Ti$_{2}$Se(100) surface in C2/m, d$_{slab}$ = 6.9 Å by r2SCAN+SOC -> near-Fermi-level density of states (DOS, window half-width ≈ 0.2 eV) 1.170 states/eV per atom
Nb5Ir4Pd in P4/mmm, (101) surface, 5.6 Å film by r2SCAN -> near-Fermi-level density of states (DOS, window half-width ≈ 0.2 eV) 1.083 states/eV per atom
LaFeCoB$_{2}$(100) surface in I$\bar{4}$m2, d$_{slab}$ = 7.3 Å by r2SCAN -> near-Fermi-level density of states (DOS, window half-width ≈ 0.2 eV) 0.554 states/eV per atom
PdSn(10$\bar{1}$0) surface in P6$_{3}$/mmc, d$_{slab}$ = 7.1 Å by HISS -> near-Fermi-level density of states (DOS, window half-width ≈ 0.2 eV) 0.375 states/eV per atom
BaPt$_{2}$CuGa$_{4}$(10$\bar{1}$0) surface in R$\bar{3}$m, d$_{slab}$ = 3.7 Å by r2SCAN -> near-Fermi-level density of states (DOS, window half-width ≈ 0.2 eV) 0.525 states/eV per atom
CaAg3Ga3 in P21/m, (010) surface, 6.5 Å film by PBEsol -> near-Fermi-level density of states (DOS, window half-width ≈ 0.2 eV) 0.389 states/eV per atom
CaIr$_{2}$In$_{7}$(100) surface in I4/mmm, d$_{slab}$ = 9.1 Å by optB88-vdW -> near-Fermi-level density of states (DOS, window half-width ≈ 0.2 eV) 0.563 states/eV per atom
TiPdNiAl in F$\bar{4}$3m by vdW-DF-cx -> near-Fermi-level density of states (DOS, window half-width ≈ 0.2 eV) 0.852 states/eV per atom, Fermi-surface average of v$_{F}$ 3.128 10⁵ m/s
SrCuZn3 in Cmcm, (100) surface, 9.0 Å film by r2SCAN+D3(BJ) -> near-Fermi-level density of states (DOS, window half-width ≈ 0.2 eV) 0.521 states/eV per atom
Sr2AgAl in P21/m, (010) surface, 7.0 Å film by vdW-DF3-opt2 -> near-Fermi-level density of states (DOS, window half-width ≈ 0.2 eV) 0.734 states/eV per atom
Ni4Cu5 in I4/mmm by HSE06 (remark: doubtful: the cells may be in different spin or electronic states, so their differences needn't come from the stated change) -> near-Fermi-level density of states (DOS, window half-width ≈ 0.2 eV) 0.295 states/eV per atom, spin polarization ratio near the Fermi energy -27.87 %, largest atomic spin magnetic moment 0.755 Bohr magnetons
WFePt$_{2}$ in I4/mmm by MS-B86bl -> near-Fermi-level density of states (DOS, window half-width ≈ 0.2 eV) 0.664 states/eV per atom, Fermi-surface average of v$_{F}$ 3.393 10⁵ m/s, spin polarization ratio near the Fermi energy -9.74 %, largest atomic spin magnetic moment 2.375 Bohr magnetons
UAu$_{2}$Al$_{2}$ in Cmme by LDA (remark: not the ground state) -> near-Fermi-level density of states (DOS, window half-width ≈ 0.2 eV) 2.311 states/eV per atom, spin polarization ratio near the Fermi energy 77.83 %, largest atomic spin magnetic moment 2.063 Bohr magnetons
SrFeCoSi2 in I-4m2, (100) surface, 5.9 Å film by LDA -> near-Fermi-level density of states (DOS, window half-width ≈ 0.2 eV) 0.862 states/eV per atom, spin polarization ratio near the Fermi energy -33.69 %, largest atomic spin magnetic moment 1.541 Bohr magnetons
Hf2RuRh in Fm-3m by r2SCAN -> near-Fermi-level density of states (DOS, window half-width ≈ 0.2 eV) 0.747 states/eV per atom, Fermi-surface average of v$_{F}$ 4.274 10⁵ m/s
Co$_{2}$Ni$_{3}$ in I4/mmm by r2SCAN -> near-Fermi-level density of states (DOS, window half-width ≈ 0.2 eV) 0.779 states/eV per atom, spin polarization ratio near the Fermi energy -62.57 %, largest atomic spin magnetic moment 1.976 Bohr magnetons
LaPd$_{2}$Ga(10$\bar{1}$0) surface in P6$_{3}$/mmc, d$_{slab}$ = 11.4 Å by r2SCAN+SOC -> near-Fermi-level density of states (DOS, window half-width ≈ 0.2 eV) 0.550 states/eV per atom
HfTiTaPd(110) surface in P4mm, d$_{slab}$ = 6.8 Å by r2SCAN+SOC -> near-Fermi-level density of states (DOS, window half-width ≈ 0.2 eV) 1.135 states/eV per atom
V$_{2}$WSi$_{2}$(100) surface in P4/mbm, d$_{slab}$ = 19.3 Å by HSE06 -> near-Fermi-level density of states (DOS, window half-width ≈ 0.2 eV) 0.428 states/eV per atom
TiPt$_{7}$ in I4/mmm by HSE06 -> near-Fermi-level density of states (DOS, window half-width ≈ 0.2 eV) 0.622 states/eV per atom
ZrRhGe(010) surface in Pnma, d$_{slab}$ = 6.0 Å by r2SCAN (remark: doubtful: the cells may differ in a second way, such as a distortion that only some of them made, so their differences needn't come from the stated change) -> near-Fermi-level density of states (DOS, window half-width ≈ 0.2 eV) 0.562 states/eV per atom
La2PtSe in P63/mmc, (11-20) surface, 8.2 Å film by r2SCAN -> near-Fermi-level density of states (DOS, window half-width ≈ 0.2 eV) 0.407 states/eV per atom
La$_{2}$PtAl$_{6}$Si$_{4}$(10$\bar{1}$1) surface in R$\bar{3}$m, d$_{slab}$ = 7.2 Å by r2SCAN -> near-Fermi-level density of states (DOS, window half-width ≈ 0.2 eV) 0.287 states/eV per atom
PdAuSn$_{6}$Sb$_{2}$, slab model of the (100) surface, approximately 12 Å thick, indexed in the ordered unit cell, with In on the outermost Sn sites by BEEF-vdW (remark: doubtful: the cells may differ in a second way, such as a distortion that only some of them made, so their differences needn't come from the stated change) -> near-Fermi-level density of states (DOS, window half-width ≈ 0.2 eV) 0.409 states/eV per atom